Within r2SCAN+U, monoclinic MgO6PdV2 [No. 12] (remark: the magnetic order is undecided) is found to have a maximum local magnetic moment of 0.37 μB, a saturation magnetization of 0.03 T, an abs((N_↑ − N_↓)/(N_↑ + N_↓)) at EF of 28 % and an E(lowest non-FM order) − E(FM) of 0.0 meV per magnetic atom.

monoclinic Al5Be2GaN10Si2 [No. 4] was studied in r2SCAN with spin-orbit coupling, where its VBM spin splitting (r2SCAN) equals 5 meV, its linear spin-splitting coefficient at the valence band maximum (r2SCAN) equals 0.11 eV Å, its r2SCAN Rashba fraction of the VBM spin texture equals 73 %, its fraction of the valence-band-edge spin texture along a single axis (r2SCAN) equals 94 % and its overall single-axis fraction of the VBM spin texture (r2SCAN) equals 93 %.

Within r2SCAN+rVV10, trigonal IrSe2 [No. 164] is found to have a computed band gap Eg of 0.00 eV. In the lab, IrSe2 (orthorhombic, Pnma) shows an optical gap of 1.0 eV (polycrystal, p-type, approximate value).

Within HSEsol, Cs2ErInBr6 [P21/c] is found to have an E_f of -1.80 eV atom⁻¹.

tetragonal Ir5SiTa2 [No. 127] (NM calculation) was studied in r2SCAN, where its crystal density equals 18.77 g/cm^3, its atomisation energy per atom equals 7.67 eV atom⁻¹ and its density of states at the Fermi level equals 0.374 per eV per atom.

monoclinic As4MgNi5 [No. 5] was studied in r2SCAN+rVV10, where its magnetic moment equals 0.00 μB per atom.

Within r2SCAN+rVV10, orthorhombic Cr2S5Y2 [No. 29] is found to have a crystal density of 4.11 g/cm^3, an energy above the lowest-energy combination of other phases of 25 meV per atom and an atomisation energy per atom of 5.23 eV atom⁻¹.

orthorhombic FLi2O2V [No. 63] was studied in r2SCAN+U, where its computed minimum direct band gap equals 0.75 eV.